{"compound": "the gas-phase dissociative electron attachment e⁻ + GeBrI2 → GeBrI⁻ + I", "method": "PBE0-D3(BJ)//ωB97X-D3(BJ)", "remark": "not checked against measurements", "thermochemical threshold energy at 0 K [eV]": -0.65}
{"compound": "gas-phase dissociative ionization e⁻ + AlF3(NHMe2) → AlF2(NHMe2)⁺ + F + 2 e⁻", "method": "PBE0-D3(BJ)//ωB97X-D3(BJ)", "remark": "not checked against measurements", "thermochemical threshold energy at 0 K [eV]": 12.99}
{"compound": "dissociative ionization of gaseous C2H5F into CH3CHF + H⁺ + 2 e⁻ by electron impact", "system": "parent molecule: fluoroethane", "method": "CCSD(T)//ωB97X-D3(BJ)", "thermochemical threshold energy at 0 K [eV]": 17.81}
{"compound": "reaction RuClBr2(g) + e⁻ → RuClBr⁻(g) + Br(g)", "method": "PBE0-D3(BJ)//ωB97X-D3(BJ)", "remark": "not checked against measurements", "thermochemical threshold energy at 0 K [eV]": -0.52}
{"compound": "gas-phase ion-pair dissociation e⁻ + HfClBr2 → HfClBr⁺ + Br⁻ + e⁻", "method": "CCSD(T)//ωB97X-D3(BJ)", "remark": "not checked against measurements", "thermochemical threshold energy at 0 K [eV]": 8.71}
{"compound": "gas-phase dissociative ionization e⁻ + AlH(NMe2)2 → AlH(NMe2)⁺ + NMe2 + 2 e⁻", "method": "B2GP-PLYP-D3(BJ)//ωB97X-D3(BJ)", "remark": "not checked against measurements", "thermochemical threshold energy at 0 K [eV]": 10.51}
{"compound": "dissociative ionization of gaseous TaH2Cl3 into TaHCl3 + H⁺ + 2 e⁻ by electron impact", "method": "r²SCAN-D4//ωB97X-D3(BJ)", "remark": "not checked against measurements", "thermochemical threshold energy at 0 K [eV]": 16.21}
{"compound": "gas-phase DEA reaction ZrCl2Br + e⁻ → ZrCl2 + Br⁻", "method": "B2GP-PLYP-D3(BJ)//ωB97X-D3(BJ)", "remark": "not checked against measurements", "thermochemical threshold energy at 0 K [eV]": 1.42}
{"compound": "gas-phase ion-pair formation e⁻ + InH(NEt2) → InH⁻ + NEt2⁺ (rearranged) + e⁻", "method": "B2GP-PLYP-D3(BJ)//ωB97X-D3(BJ)", "remark": "not checked against measurements", "thermochemical threshold energy at 0 K [eV]": 5.94}
{"compound": "gas-phase DEA reaction SbH2Cl + e⁻ → SbHCl + H⁻", "method": "r²SCAN-D4//ωB97X-D3(BJ)", "remark": "not checked against measurements", "thermochemical threshold energy at 0 K [eV]": 1.94}
{"compound": "gas-phase EI fragmentation pathway SiCl3(OCH2CF3) + e⁻ → [SiCl3]⁺ + OCH2CF3 + 2e⁻", "method": "B2GP-PLYP-D3(BJ)//ωB97X-D3(BJ)", "remark": "not checked against measurements", "thermochemical threshold energy at 0 K [eV]": 12.85}
{"compound": "the gas-phase dissociative ionization e⁻ + HCNH → HNC + H⁺ + 2 e⁻", "system": "parent molecule: iminomethyl radical", "method": "PBE0-D3(BJ)//ωB97X-D3(BJ)", "remark": "not checked against measurements", "thermochemical threshold energy at 0 K [eV]": 15.19}
{"compound": "e + NiOBr → Br + NiO+ + 2e (dissociative ionization, gas phase)", "method": "PBE0-D3(BJ)//ωB97X-D3(BJ)", "remark": "not checked against measurements", "thermochemical threshold energy at 0 K [eV]": 12.20}
{"compound": "the gas-phase dissociative electron attachment e⁻ + GeCl3(OPh) → GeCl2(OPh) + Cl⁻", "method": "B2GP-PLYP-D3(BJ)//ωB97X-D3(BJ)", "remark": "not checked against measurements", "thermochemical threshold energy at 0 K [eV]": 0.33}
{"compound": "the gas-phase dissociative electron attachment e⁻ + Mg(iPr)Cl → Mg(iPr) + Cl⁻", "method": "CCSD(T)//ωB97X-D3(BJ)", "remark": "not checked against measurements", "thermochemical threshold energy at 0 K [eV]": 1.33}
{"compound": "gas-phase dissociative ionization e⁻ + SnMe3Br → SnMe2Br + CH3⁺ + 2 e⁻", "method": "r²SCAN-D4//ωB97X-D3(BJ)", "remark": "not checked against measurements", "thermochemical threshold energy at 0 K [eV]": 12.77}
{"compound": "the gas-phase ion-pair formation e⁻ + InF(OH) → In(OH)⁺ + F⁻ + e⁻", "method": "PBE0-D3(BJ)//ωB97X-D3(BJ)", "remark": "not checked against measurements", "thermochemical threshold energy at 0 K [eV]": 8.57}
{"compound": "CF3⁻ formation from SiH3(CF3) by gas-phase DEA with loss of neutral SiH3", "method": "ωB97M-V//ωB97X-D3(BJ)", "remark": "not checked against measurements", "thermochemical threshold energy at 0 K [eV]": 1.89}
{"compound": "gas-phase dissociative ionization e⁻ + GaMe(NHMe) → Ga(NHMe) + CH3⁺ + 2 e⁻", "method": "CCSD(T)//ωB97X-D3(BJ)", "remark": "not checked against measurements", "thermochemical threshold energy at 0 K [eV]": 10.92}
{"compound": "gas-phase ion-pair formation e⁻ + SiH2(OiPr) → SiH(OiPr)⁺ + H⁻ + e⁻", "method": "PBE0-D3(BJ)//ωB97X-D3(BJ)", "remark": "not checked against measurements", "thermochemical threshold energy at 0 K [eV]": 9.84}
{"compound": "gas-phase ion-pair dissociation e⁻ + MoSCl → MoS⁺ + Cl⁻ + e⁻", "method": "r²SCAN-D4//ωB97X-D3(BJ)", "remark": "not checked against measurements", "thermochemical threshold energy at 0 K [eV]": 8.36}
{"compound": "the gas-phase dissociative ionization e⁻ + SiH3(NEtMe) → SiH3⁺ + NEtMe + 2 e⁻", "method": "ωB97M-V//ωB97X-D3(BJ)", "remark": "not checked against measurements", "thermochemical threshold energy at 0 K [eV]": 11.78}
{"compound": "gas-phase dissociative electron attachment e⁻ + SiMe3(tBu) → SiMe2(tBu)⁻ + CH3", "method": "B2GP-PLYP-D3(BJ)//ωB97X-D3(BJ)", "remark": "not checked against measurements", "thermochemical threshold energy at 0 K [eV]": 2.94}
{"compound": "the gas-phase ion-pair formation e⁻ + AuMe(NH3) → Au(NH3)⁺ + CH3⁻ + e⁻", "method": "PBE0-D3(BJ)//ωB97X-D3(BJ)", "remark": "not checked against measurements", "thermochemical threshold energy at 0 K [eV]": 10.15}
{"compound": "gas-phase dissociative ionization e⁻ + MgEt2 → MgEt + C2H5⁺ + 2 e⁻", "method": "CCSD(T)//ωB97X-D3(BJ)", "remark": "not checked against measurements", "thermochemical threshold energy at 0 K [eV]": 10.49}
{"compound": "dissociative ionization of gaseous MoOI2 into MoI2 + O⁺ + 2 e⁻ by electron impact", "method": "CCSD(T)//ωB97X-D3(BJ)", "remark": "not checked against measurements; some of this molecule's thresholds have a large triples correction", "thermochemical threshold energy at 0 K [eV]": 20.23}
{"compound": "the gas-phase dissociative ionization e⁻ + SiCl(NCO) → Si(NCO)⁺ + Cl + 2 e⁻", "method": "r²SCAN-D4//ωB97X-D3(BJ)", "remark": "not checked against measurements", "thermochemical threshold energy at 0 K [eV]": 11.51}
{"compound": "gas-phase DEA reaction TaCl2I + e⁻ → TaClI + Cl⁻", "method": "CCSD(T)//ωB97X-D3(BJ)", "remark": "not checked against measurements; a ground state's spin is unsure", "thermochemical threshold energy at 0 K [eV]": 1.21}
{"compound": "gas-phase dissociative ionization e⁻ + ZrCpCl → ZrCl⁺ + Cp + 2 e⁻", "method": "CCSD(T)//ωB97X-D3(BJ)", "remark": "not checked against measurements", "thermochemical threshold energy at 0 K [eV]": 11.69}
{"compound": "the gas-phase dissociative ionization e⁻ + TeO2Br → TeO2 + Br⁺ + 2 e⁻", "method": "ωB97M-V//ωB97X-D3(BJ)", "remark": "not checked against measurements", "thermochemical threshold energy at 0 K [eV]": 12.39}
{"compound": "dissociative electron attachment to gas-phase Rh(SiH3) giving Rh⁻ + SiH3", "method": "r²SCAN-D4//ωB97X-D3(BJ)", "remark": "not checked against measurements; an atom's spin-orbit lowering may be too small", "thermochemical threshold energy at 0 K [eV]": 1.85}
{"compound": "the gas-phase dissociative ionization e⁻ + SiHF2Cl → SiF2Cl⁺ + H + 2 e⁻", "method": "B2GP-PLYP-D3(BJ)//ωB97X-D3(BJ)", "remark": "not checked against measurements", "thermochemical threshold energy at 0 K [eV]": 12.59}